| Compound | Symmetry | Theory | Result |
|---|---|---|---|
| CaS3Sc2 | P-3m1 | DFT-r2SCAN | nearest-neighbour Sc–S distance 2.58 Å; nearest-neighbour Ca–S distance 2.78 Å |
| ordered KI0.2Br0.8 | I4/mmm | r²SCAN+rVV10 | nearest-neighbour K–Br distance 3.24 Å; nearest-neighbour K–I distance 3.33 Å |
| CsKCd2Cl6 | Cmcm | r²SCAN+rVV10 | nearest-neighbour Cd–Cl distance 2.43 Å; nearest-neighbour K–Cl distance 3.16 Å; nearest-neighbour Cs–Cl distance 3.36 Å |
| Sr4YTe5 | I4/m | r²SCAN+rVV10 | nearest-neighbour Y–Te distance 3.13 Å; nearest-neighbour Sr–Te distance 3.26 Å |
| In5MgRh6 | Cmmm | DFT-r2SCAN | nearest-neighbour Rh–In distance 2.73 Å; nearest-neighbour Mg–Rh distance 2.76 Å |
| C6H3N2SBr | P-1 | r²SCAN+rVV10 | nearest-neighbour C–H distance 1.08 Å; nearest-neighbour C–N distance 1.34 Å; C–C nearest-neighbor distance 1.37 Å; nearest-neighbour N–S distance 1.61 Å; nearest-neighbour C–Br distance 1.89 Å |
| CdCl4K2 | Pbam | r²SCAN+rVV10 | nearest-neighbour Cd–Cl distance 2.54 Å; nearest-neighbour K–Cl distance 3.05 Å |
| Ca4Sb3 | Pbam | r²SCAN+rVV10 | Sb–Sb nearest-neighbor distance 2.89 Å; nearest-neighbour Ca–Sb distance 3.01 Å |